{"formula": "Mg3WN4", "sg": "Pmn21", "xc": "r2SCAN, of the electrons alone, at long wavelengths", "optical refractive index": 2.137, "birefringence": 0.078}
{"formula": "tetragonal Li₂HgSiSe₄", "sg": "I-42m", "xc": "strained cells' stresses (r2SCAN)", "input longitudinal modulus for the AMSET calculation [GPa]": 60}
{"formula": "orthorhombic CaZnS₂", "sg": "Pmn2₁", "xc": "r2SCAN+rVV10", "G-modulus [GPa]": 34, "modulus of elasticity [GPa]": 86}
{"formula": "orthorhombic ScVO₃", "sg": "Ibca", "xc": "r2SCAN+U with independent particles and r2SCAN+U's gap, where absorption reaches 1 per μm", "remark": "by direct transitions alone, 0.26 eV above the indirect gap", "optical absorption edge taken at α = 1 μm⁻¹ [eV]": 1.32}
{"formula": "D019 Ti3Ga", "sg": "P63/mmc", "case": "(20-21) surface", "xc": "GGA-PBEsol", "specific surface energy [J/m²]": 2.09}
{"formula": "tetragonal HgBeSe₂", "sg": "I-42d", "case": "temperature: 600, bands: hse06, carriers: holes, doping: 19", "xc": "strained cells' levels (r2SCAN, without spin-orbit coupling)", "valence-band deformation potential [eV]": 1.5}
{"formula": "Fe8Co2Si", "sg": "C2/m", "xc": "r2SCAN+DMFT at 600 K with a fixed double counting", "relative resistivity variation (assumed scattering rate 1/τ → 0.1/τ) [%]": 5, "paramagnetic PF (DMFT, 600 K) [μW/(cm K²)]": 0.0, "paramagnetic-state electron thermal conductivity at 600 K from dynamical mean-field theory [W/m-K]": 14.5}
{"formula": "Sb4Te3Se3", "sg": "P21/m", "xc": "r2SCAN+rVV10", "B0 [GPa]": 25}
{"formula": "orthorhombic ZnBe₂S₃", "sg": "Fdd2", "case": "(132) surface plane", "xc": "r2SCAN+rVV10", "specific surface energy [J/m²]": 0.78}
{"formula": "tetragonal La₂O₂Te (lanthanum oxytelluride)", "sg": "I4/mmm", "xc": "r²SCAN", "calculated band gap [eV]": 2.46}
{"formula": "monoclinic Ni₃Sb₂Te₂", "sg": "Cm", "xc": "r2SCAN+rVV10", "ΔHf [eV/atom]": -0.21}
{"formula": "tetragonal InAlTe₂", "sg": "I4/mcm", "xc": "r2SCAN+rVV10", "magnetic moment [μB per atom]": 0.00}
{"formula": "tetragonal Ba₄Fe₂Se₄I₅", "sg": "I4/m", "xc": "r²SCAN", "calculated band gap [eV]": 1.15}
{"formula": "orthorhombic Sc₅Ge₄", "sg": "Pnma", "case": "no spin", "xc": "r²SCAN", "density ρ [g/cm^3]": 4.80, "E_coh [eV/atom]": 4.89, "density of states at the Fermi level [per eV per atom]": 0.443}
{"formula": "ZnMnTi2O6", "sg": "R3", "xc": "HSE", "phonon mean free path at 50% cumulative lattice thermal conductivity at 300 K (BTE, HSE06) [nm]": 31.7, "four-phonon scattering rate normalized to the total rate for heat-carrying phonons at 300 K (BTE at the HSE06 level) [%]": 13.5}
{"formula": "Pt4SeS3", "sg": "P-4m2", "xc": "Boltzmann equation in r2SCAN+rVV10", "off-diagonal fraction κOD/κL at 300 K (BTE, r2SCAN) [%]": 0.21, "ratio of largest to smallest principal lattice thermal conductivity at 300 K from the phonon Boltzmann equation at the r²SCAN level": 1.39, "minimum over directions of the lattice thermal conductivity κl at 300 K from r2SCAN Boltzmann transport [W/m-K]": 35.59, "average phonon broadening relative to mode frequency at 300 K from the BTE with the r2SCAN functional [%]": 0.26, "direction-averaged lattice thermal conductivity κL at 300 K from dispersion-corrected r2SCAN [W/m-K]": 44.7}
{"formula": "orthorhombic ZrRhCu", "sg": "Cmcm", "xc": "r²SCAN", "average volume per atom [Å³/atom]": 16.1}
{"formula": "orthorhombic TiNiSi", "xc": "r²SCAN", "remark": "only rough, in a semimetal", "ωp,mid/ωp,max (principal values)": 0.81}
{"formula": "triclinic Cu₆Mn₉O₂₀", "sg": "P-1", "xc": "r2SCAN+U", "remark": "the magnetic order is undecided", "maximum local moment m_max [Bohr magnetons]": 3.48, "magnetization [T]": 0.93, "FM stabilisation energy against the most favourable competing order [meV per magnetic atom]": -12}
{"formula": "rhombohedral MgZrO₃ (magnesium zirconate)", "sg": "R-3", "xc": "r²SCAN", "G-modulus [GPa]": 77, "modulus of elasticity [GPa]": 198}
{"formula": "monoclinic As₂Se₂S", "sg": "C2/m", "xc": "AMSET without the carriers' screening of phonons (r2SCAN's bands fitted to HSE06's, with spin-orbit coupling)", "μh (AMSET, 600 K) [cm²/Vs]": 9, "p-type PF_max (AMSET, 600 K) [μW/(cm K²)]": 8.7, "S (AMSET, p = 10¹⁹ cm⁻³, T = 600 K) [uV/K]": 424, "dimensionless figure of merit at 600 K, optimized over hole concentration, for an assumed phonon thermal conductivity": 0.41, "μh (AMSET, 600 K, second-best axis) [cm²/Vs]": 7, "hole POP scattering rate at 600 K (undoped crystal) [per ps]": 232.0}
{"formula": "CaY2Ge4O12", "sg": "P4/nbm", "case": "(201) surface", "xc": "r2SCAN+rVV10", "remark": "may be polar", "specific surface energy [J/m²]": 1.49}
{"formula": "orthorhombic TiGe₂ (titanium digermanide)", "sg": "Cmcm", "case": "no spin", "xc": "r²SCAN", "ΔHf [eV/atom]": -0.40}
{"formula": "rhombohedral K₂W(O₂)₄", "sg": "R-3c", "xc": "r2SCANh", "magnetic moment [μB per atom]": 0.00}